Computed values

## Cd3Tl2Sb3 in P-1
PBEsol results
lattice parameter along the a axis: 4.904 Å
unit-cell edge length b: 8.883 Å
c-axis length: 11.81 Å

## ZnCd3Sn4As6Sb2 in P1
PET-MAD-S 1.6+D3(BJ) (machine-learned potential) results
modulus of rigidity (Hill average): 23.33 GPa
isotropic Young's modulus in the Voigt–Reuss–Hill (VRH) scheme: 61.05 GPa
highest zone-center phonon frequency of the computed cell: 226.6 cm-1
mixing energy relative to Cd2Sn2As3Sb and Zn2Sn2As3Sb in the C2 structure: 6.146 meV atom⁻¹
Poisson's ratio (Voigt–Reuss–Hill average): 0.308
longitudinal sound speed in the polycrystalline material: 3.844 km/s

## W3SnS4Se4 in Pm, As replacing S (AsS) (site 1 of 4), 1 in 8
r2SCAN+D3(BJ) results
N(E) within ~0.4 eV of E_F: 0.332 states/eV per atom

## HfPt4Se10 in P-3m1, neutral vacancy on the Se sublattice (VSe) (site 3 of 5), 45-atom cell
HISS results
N(E) within ~0.4 eV of E_F: 0.142 states/eV per atom

## HfMoGe in Pnma, (001)-oriented surface, 8.3 Å film
r2SCAN+D3(BJ) results
N(E) within ~0.2 eV of E_F: 0.574 states/eV per atom

## Cs2RbAsF6 in Fm-3m, (110)-oriented surface, 13.3 Å film
HISS+SOC results
ionization potential: 6.6 eV

## HfTiB4 in I-4m2, (100)-oriented surface, 4.8 Å film
PBEsol results
workfunction: 4.8 eV

## Ba8La in I4/mmm, neutral vacancy on the Ba sublattice (VBa) (next to 10 Ba and 2 La), 27-atom cell, La-rich
PBEsol results
formation enthalpy: 1.3 eV

## Nb2V2C3 in C2/m, (001)-oriented surface, 10.0 Å film
r2SCAN results
workfunction: 3.8 eV

## Ti4Nb4Mo4CoCu3 in P-43m
HSE06 results
N(E) within ~0.4 eV of E_F: 0.632 states/eV per atom
spin polarization ratio near the Fermi energy: 7.77 %
largest single-site spin moment (m_max): 1.771 Bohr magnetons

## Ni4GeSi3 in Pmn21
PBEsol results
K_0: 177 GPa

## MgScGa6 in P4/mmm, Pb replacing Ga (PbGa) (site 1 of 2), 1 in 24
r2SCAN+SOC results
N(E) within ~0.4 eV of E_F: 0.381 states/eV per atom